We ran r²SCAN on Ir₃Au (space group #166) (biaxial ε_∥ = +2%, (0001) plane) and found that its lattice constant a is 2.812 Å, its lattice constant c is 26.88 Å, its density is 20.93 g/cm³, its mean distance to the nearest neighbour is 2.711 Å, its shortest distance from Ir to its first shell of neighbours is 2.678 Å and its longest distance from Ir to its first shell of neighbours is 2.857 Å. We ran optPBE-vdW on NbAgCo4 (space group F-43m) and found that its elastic constant C44 is 85.70 GPa, its largest spin moment on one atom is 0.967 μB, its Poisson's ratio (Hill average) is 0.310, its longitudinal speed of sound in a polycrystal is 5.475 km/s, its transverse speed of sound in a polycrystal is 2.873 km/s and its elastic Debye temperature is 409.0 K.